{"formula": "Cs2TeCl4I2", "sg": "I4/mmm, tetragonal", "case": "(101) face, 6.3 Å thin film", "xc": "HISS+SOC", "calculated bandgap energy [eV]": 2.93}
{"formula": "Au2GeBi2", "sg": "P-1, triclinic", "case": "(001) face, 9.0 Å thin film", "xc": "MACE-MPA-0 (machine-learned potential)", "γ_surf [J/m²]": 0.42}
{"formula": "GaO (gallium monoxide)", "sg": "Imm2, orthorhombic", "case": "(110) face, 11.5 Å thin film", "xc": "r2SCAN meta-GGA", "work function [eV]": 5.23}
{"formula": "Nb2TiVO8", "sg": "Imm2", "case": "(010) surface, 10.0 Å film", "xc": "HSE06 hybrid DFT", "remark": "doubtful: a label or description may not fit the structure that was computed", "work function [eV]": 4.76}